{"compound": "SnTiF6", "space_group": "Fm-3m", "system": "cell parameters taken from SnHfF6", "method": "HSE06", "computed band gap [eV]": 4.91}
{"compound": "stannite Cu2HgSnSe4", "space_group": "I-42m", "method": "HISS", "computed band gap [eV]": 0.66, "experiment": "band gap = 0.17 eV (stannite, 300 K, direct)"}
{"compound": "CaIr2SiP", "space_group": "I4mm", "system": "cell parameters taken from CaCo2SiP", "method": "HSE06", "computed band gap [eV]": 0.00}
{"compound": "Ti4WIn3", "space_group": "P4/mmm", "method": "TPSS", "computed band gap [eV]": 0.00}